Simulation summary

PBE0-D3(BJ)//ωB97X-D3(BJ) predicts that O⁻ formation from gaseous AlOCl2 by electron-induced ion-pair dissociation, leaving AlCl2⁺ (remark: not checked against measurements) has a minimum energy thermochemically required for the reaction at 0 K of 10.98 eV.
HSE06 on r2SCAN+rVV10 geometries predicts that Ti-doped wurtzite Al0.75Sc0.25N with Ti on 12.5% of cation sites and charge-compensating vacancies on 4.17% of cation sites (fully relaxed, one Al28Sc12Ti6N48 SQS, lowest unconstrained polarization switching pathway found for 48 f.u.) (remark: not checked against measurements; the saddle is unconfirmed) has a switching barrier Eb of 23.8 meV per formula unit.
LDA on r2SCAN+rVV10 geometries gives a polar o-phase (Pca21) Hf0.5Zr0.5O2 (011) film with 8 layers of metal ions and vacuum on both sides (Ps along c, interleaved Hf and Zr atomic layers, double-sided HCl adsorption, 1 per side per 37 Å² cell) (remark: not checked against measurements; it may have no barrier to the lower form; sensitive to the arrangement of H; only metastable) an E_vac at the face with positive polarisation charge referenced to E_vac at the face with negative polarisation charge of -2.45 eV.
HSE06 on r2SCAN geometries predicts that a Zn atom (bonded to 4 O; 3.61 Å from the defect) at interstitial H (charge -1; as a hydroxyl; nearest metals Zn at 2.4 Å, Zn at 2.4 Å, Zn at 2.5 Å, Ga at 2.8 Å and In at 3.0 Å) in amorphous indium gallium zinc oxide with an atomic ratio of In:Ga:Zn = 1:1:2 (remark: such values missed their lab check; a learned potential made the glass; it may ionize in a larger cell; metals trap two of the electrons, and in HSE06 such forms are almost never as stable as charge +1) has a ⁶⁷Zn C_Q of 13.6 MHz.
transition-state theory on optB88-vdW//r2SCAN+rVV10 predicts that the reaction OH* + H2 → H* + H2O on amorphous WO3 with 4.1 OH per nm² (a model of tungsten's native oxide) (1.46 nm² cell, gas at 10 Pa) (remark: r2SCAN+rVV10 missed its lab check on barriers; an upper limit; from a constrained structure, not a true saddle; one patch of a glass that a learned potential made; with estimated vibrations) has an Arrhenius activation energy Ea with the adsorbed state as initial state, T = 250 °C of 1.69 eV, a log10[k(250 °C)/s⁻¹] for the adsorbed precursor state reacting of -4.0 and a log10 of the reactive sticking coefficient at 250 °C of -17.1.
HSE06 ΔSCF on r2SCAN geometries gives a Zn atom (neighbours O at 1.92, 1.97, 1.99 and 2.02 Å; nearest metal Zn at 2.71 Å; 2.52 Å from the defect) at interstitial H (charge +1; as a hydroxyl; nearest metals Zn at 2.4 Å, Zn at 2.4 Å, Zn at 2.4 Å, Zn at 2.5 Å and Zn at 2.5 Å) in amorphous oxide of In and Zn in the atomic ratio 1:5 (remark: not checked against measurements; a learned potential made the glass; without the cell's charged background, about 0.2 eV higher per unit of positive charge) a Zn 2p core-level shift (CLS) from the mean Zn binding energy in the pristine film of 0.04 eV.
rev-vdW-DF2 predicts that trisilylamine adsorbed on Ir(111), with a quarter layer of O in fcc hollows (2×2) (coverage 0.98 per nm², intact) (remark: at best metastable, as a reacted form is lower in r2SCAN+rVV10) has a shortest N-Ir bond length between adsorbate and surface of 2.39 Å.
r2SCAN+rVV10 predicts that B-substituted wurtzite GaN (16.7% cation-site substitution) (stress-free, Ga40B8N48 SQS supercell, one configuration) has a mass per unit volume of 5.966 g/cc, an effective IR-active phonon frequency for E ⊥ c of 582 cm⁻¹ and an effective polar phonon frequency for E ∥ c of 522 cm⁻¹.
PBE0-D3(BJ)/SMD//B3LYP-D4 gives Ge–Ge bond rupture on H₂O attack in aqueous medium (germanium represented by the cluster Ge(GeH3)3–GeH3) (microsolvated by 3 additional waters, in pure water, direct adduct-free channel) (remark: this method missed its lab check; the change with temperature is unreliable; rough, as its top isn't a saddle; ωB97M-V's barriers for Ge and SiGe are far above those from measured etch rates) a log10 of the Eyring rate constant per bond (s⁻¹) in pure water at 80 °C of -16.1 and a log10 of the Eyring rate constant per bond (s⁻¹) in pure water at 160 °C of -12.0.
RPBE//rev-vdW-DF2 predicts that the reaction AlH(N(CH3)3)* → AlH* + N(CH3)3* on Al/Ir-terminated IrAl(110) (remark: this method puts whole depositions too far uphill; a bond is so stretched that an adsorbate may be little more than its pieces) has a reaction energy E_rxn, non-interacting separate adsorbates of 0.42 eV.
HSE06 on r2SCAN geometries predicts that an O atom (bonded to 1 In, 1 Ga and 2 Zn; 3.93 Å from the defect) at an O vacancy (charge 0; the missing O was bonded to 1 In and 2 Ga; nearest metals Ga at 1.9 Å, In at 2.2 Å, Ga at 3.0 Å, In at 3.0 Å and Zn at 3.5 Å) in amorphous form of InGaZnO4 (remark: such values missed their lab check; a learned potential made the glass; includes a lasting rearrangement of the glass) has a ¹⁷O quadrupolar coupling constant C_Q of -2.33 MHz.
B2GP-PLYP-D3(BJ)//ωB97X-D3(BJ) predicts that dissociative electron capture by gaseous SiHI to give SiH⁻ and atomic iodine (remark: not checked against measurements) has a minimum energy thermochemically required for the reaction at 0 K of 1.84 eV.
r2SCAN+rVV10//rev-vdW-DF2 gives the reaction WCl6(g) + 5/2 Si2H6(g) → WSi2(s) + 3 SiCl2(g) + 15/2 H2(g) (remark: this method missed its lab check, putting depositions too far uphill) an electronic energy of reaction of -0.26 eV, a free energy change of the reaction at 200 °C, 1 bar of each gas of -4.75 eV, a free energy change of the reaction at 300 °C, 1 bar of each gas of -5.60 eV and a free energy change of the reaction at 400 °C, 1 bar of each gas of -6.44 eV.
LAK on r2SCAN geometries gives an O atom (bonded to 3 Ga; 2.28 Å from the defect) at interstitial H (charge -1; as H on metal; nearest metals Ga at 1.6 Å, Ga at 2.4 Å, Ga at 2.6 Å, Ga at 2.9 Å and Ga at 2.9 Å) in amorphous form of Ga2O3 (remark: such values missed their lab check; a learned potential made the glass; the structure isn't a minimum in HSE06; usually not the lowest form at this charge) a ¹⁷O quadrupolar coupling constant C_Q of 5.26 MHz.
LAK on r2SCAN geometries predicts that an O atom (bonded to 2 In and 1 Ga at 1.85 to 2.06 Å) in amorphous indium gallium zinc oxide with an atomic ratio of In:Ga:Zn = 3:1:2 (pristine structure from quench run 5) (remark: such values missed their lab check; a learned potential made the glass) has a ¹⁷O quadrupolar coupling constant C_Q of 5.42 MHz.
r2SCAN+rVV10 gives Pca2₁ ZrO2 with 3.12% Zn on cation sites, compensated by vacancies on 1.56% of O sites ((111) film, 0% biaxial strain, Zr31ZnO63 SQS cell, single domain, axis 1 = long axis, axis 3 ∥ P (fluorite reference)) (remark: not checked against measurements) a piezoelectric strain coefficient d33,f of a clamped thin film, normal to the film plane of -2.20 pm/V.
PBEsol predicts that the band of the rock of SiH3 bonded to Si (2 modes per cell) at the reacting site after the step Si2H6(g) → Si2H5* + H* (at the two atoms of one dimer (bare Si and bare Si)) on Si (001) (2×1 phase, H-capped elsewhere) (lateral cell size 2.4 nm²) (remark: not checked against measurements; the product may have lower forms; rough, from few k-points) has a per-cell infrared absorption intensity summed over x and y in the surface plane of 31 km/mol.
transition-state theory on ωB97M-V//r2SCAN+rVV10 predicts that the reaction O-H* + MoO2Cl2 → O-MoO2Cl* + HCl at a full inhibitor layer of CF3COOH (bound by CF3COOH + OH* → C2O2F3* + H2O; 3.6 per nm²), less one molecule per cell, on amorphous Al2O3 with 7.2 OH per nm² (1.11 nm² cell, gas at 10 Pa) (remark: not checked against measurements; one patch of a glass that a learned potential made; the slab has a lower form; with estimated vibrations) has a base-10 logarithm of the per-site net rate in s⁻¹ at 250 °C, assuming no competing reactions of 2.4, a base-10 logarithm of the per-site net rate in s⁻¹ at 400 °C, assuming no competing reactions of 1.5 and a base-10 logarithm of the per-site net rate in s⁻¹ at 550 °C, assuming no competing reactions of 1.0.
r2SCAN on r2SCAN+rVV10 geometries predicts that 2H-MoS2 (P63/mmc) substitutionally doped with niobium to 3.7×10²⁰ cm⁻³ (2% of the molybdenum sites) (bulk layered compound, periodic impurities in the neutral charge state, lattice vectors from r2SCAN+rVV10 before doping, SOC off) (remark: not checked against measurements) has a penetration of the Fermi level into the valence band of the impurity-free host with as many holes in a uniform negative background of 0.240 eV.
PBE0-D3(BJ) gives gaseous Cr(CO)4 an energy of the quintet relative to the singlet of 32.3 kJ/mol.
r2SCAN + a Boltzmann size-effect model gives η2-CuAl (J ⟂ [1-10] within the (111) surface plane, single crystal, Fuchs-Sondheimer-type diffuse surfaces with p = 0) (remark: not checked against measurements; its bulk resistivity comes from a calculation that missed its lab check) an electrical resistivity as a 5 nm thin film at 295 K of 15.9 μΩ·cm, an electrical resistivity as a 10 nm thin film at 295 K of 10.3 μΩ·cm and an electrical resistivity as a 20 nm thin film at 295 K of 7.31 μΩ·cm.
LAK with a full core hole on r2SCAN geometries predicts that an O atom (neighbours Zn at 2.05 Å (which has 4 O), In at 2.15 Å (6 O), In at 2.21 Å (5 O), In at 2.27 Å (6 O); 2.4 Å from the defect) at an O vacancy (charge +2; the missing O was bonded to 4 In; nearest metals In at 2.2 Å, In at 2.4 Å, In at 2.4 Å, In at 2.4 Å and Zn at 3.6 Å) in amorphous In-Ga-Zn oxide (In:Ga:Zn = 5:1:3) (1 eV broadening, energy scale calibrated to ZnO's measured peak) (remark: such values missed their lab check; a learned potential made the glass) has a photon energy at which the O K-edge absorption cross section first reaches 0.25 Mb of 531.72 eV, an O K-edge XAS centroid (528–548 eV) of 537.86 eV, an O K-edge XANES peak energy (peak 1 of 3) of 533.5 eV, an O K-edge NEXAFS peak energy (2nd peak out of 3) of 537.7 eV and an O K-edge absorption peak energy (3rd of 3 peaks) of 546.6 eV.
HSE06 on r2SCAN geometries predicts that an interstitial Ni atom in amorphous hydrogenated silicon nitride, a-SiN:H, containing 20 at.% H (EF = E_CBM − Eg/2) (remark: not checked against measurements; the glass is a bond-switching model) has a thermodynamically stable charge state of 1 e.
transition-state theory on r2SCAN+rVV10 predicts that the reaction HfCp2Me2 → Hf(C5H5)2Me* + Me* (HfCp2Me2 = bis(cyclopentadienyl)dimethylhafnium) at a full inhibitor layer of acetylacetone (enol) (bound by Hacac → C5H7O2* + ½ H2; 2.7 per nm²), less one molecule per cell, on clean (110) surface of tungsten (surface cell area 1.48 nm², p = 10 Pa) (remark: not checked against measurements; no saddle was found; the product can fall back, so it assumes a further step that takes 1 s; the products lie above the transition state; with estimated vibrations) has a base-10 logarithm of the per-site net rate in s⁻¹ at 150 °C, assuming no competing reactions of -11.9, a base-10 logarithm of the per-site net rate in s⁻¹ at 250 °C, assuming no competing reactions of -9.6 and a base-10 logarithm of the per-site net rate in s⁻¹ at 350 °C, assuming no competing reactions of -8.2.